| compound | symmetry | case | functional | remark | result |
|---|---|---|---|---|---|
| Ga1 In1 O4 Zn1 | P2/m, #10 | substitutional Al on the Ga site paired with substitutional Al on the Zn site, Ga and Zn ordered in rows, charge +1, atom: Al with 5 O at 1.82 to 2.06 Å, part of the defect | HSE06 ΔSCF on r2SCAN geometries | such values missed their lab check, which had only other elements | Al 2p BE shift referenced to the aluminum-on-gallium defect with charge 0 0.47 eV |
| monoclinic HfO2 | P21/c | interstitial F, net spin 1 μB at charge 0 and 0 μB at charge -1, in a metastable form at charge -1 | HISS | the host also self-traps holes; such barriers missed their lab check, and real ones can be far lower | nonradiative hole capture barrier in the Marcus approximation, charge state -1 before capture 0.02 eV |
| polar orthorhombic (Pca21) ZrO2 with Si on 6.25% of the cation sites | - | (111) film at +1% biaxial strain, one quasi-random Zr30Si2O64 cell, lowest unconstrained path found for polarization reversal in 32 formula units | DFT (LDA) | not checked against measurements; the polar phase is strongly distorted; the path passes a structure below both polar states | energy barrier to polarisation reversal, ΔEb 4.6 meV per formula unit |
| the Al vacancy on Al-terminated Cmmm Al2Ti(001) | - | ideal cut, lowest-energy termination, with the a axis shorter than b | DFT-r2SCAN | not checked against measurements; uses lower magnetic states in which it wasn't relaxed; this ideal face wouldn't be stable in equilibrium | ν0 along [100] from the Vineyard formula 7.2 THz; magnitude of the imaginary frequency at the saddle point, along [100] 1.6 THz |
| Mo3 Si1 | Pm-3n, #223 | interstitial Mo, interstitial void site, not a split interstitial, lowest-energy configuration found | r2SCAN + dilute-defect thermodynamics | not checked against measurements | E_f^eff (300 °C, stoichiometric) 7.89 eV; Arrhenius formation energy at 300 °C in Mo-rich material (0.2 at.% excess Mo) 7.41 eV; Arrhenius formation energy at 300 °C in Si-rich material (0.2 at.% excess Si) 8.37 eV |
| initially bare Si(100), with buckled dimers (p(2×2)), after adsorbing 16.9 F per nm² | - | removal of one surface atom as SiF2(g), 1.18 nm² cell | rev-vdW-DF2//r2SCAN+rVV10 | not checked against measurements; a rebuilt layer, which a real surface needn't reach; an upper bound | ΔE_removal at the most favorable site found, with any ligands drawn from the surface 1.55 eV |
| a-Si3N4 with an areal density of 4.3 per nm² for NH2 and 4.3 per nm² for NH | - | butanal adsorbed, A = 1.16 nm² per cell | r2SCAN+rVV10 | one patch of a glass that a learned potential made; the slab has a lower form | shortest O–H distance between the molecule and the surface (O in the molecule, H in the surface) 2.05 Å; net QTAIM (Bader) charge of the adsorbed species -0.04 e |
| thermal ALD, film: WSi2, starting surface: tetragonal WSi2(112), Si-terminated, pulse sequence: WOF4, SiH3Cl | - | doses: 10 Pa for 2 s then 100 Pa for 10 s, with 5 s purges | a mean-field microkinetic model on rev-vdW-DF2 (worse than guessing on published processes) | this model missed its lab check; some by-products' volatility is assumed; saturation is unsure, as dense layers rebuild the surface; no growth of WSi2, with solid SiO2 favoured; that may be false, as this functional puts deposition too far uphill | net Si loading per cycle at T = 100 °C 0.00 atoms/nm²; net W loading per cycle at T = 100 °C 0.00 atoms/nm²; net Si loading per cycle at T = 300 °C 0.00 atoms/nm²; net W loading per cycle at T = 300 °C 0.00 atoms/nm²; net Si loading per cycle at T = 400 °C 0.00 atoms/nm²; net W loading per cycle at T = 400 °C 0.00 atoms/nm² |